{"formula": "anti-K2NiF4-type Ca4Bi2O", "case": "H interstitial", "xc": "r2SCAN+rVV10, against HSE06's band edges", "trap depth of the deepest defect level, relative to the nearest band edge [eV]": 0.32, "donor level below the CBM [eV]": 1.10, "acceptor level above the VBM [eV]": 0.32, "E_f(H_i⁺, E_F = E_VBM) [eV]": 1.34}
{"formula": "Cu2CdGeTe3Se", "sg": "Cm", "case": "Ni on Cu's site", "xc": "r2SCAN+rVV10, against HSE06's band edges", "trap depth of the deepest defect level, relative to the nearest band edge [eV]": 0.26, "donor level below the CBM [eV]": 0.38, "defect capture barrier E_b (classical) [eV]": 0.30, "acceptor-related photoluminescence band maximum ħω_max [eV]": 0.31}